Simulation summary

1. tetragonal cesium lithium lead chloride CsLiPb$_2$Cl$_6$ (space group P4/mmm), at 6 gigapascals: HSE06@PBE calculated minimum vertical band gap 2.976 eV
2. orthorhombic tungsten vanadium oxide WVO$_4$ (space group Cmmm): revTPSS net magnetization 0.36 μ_B/atom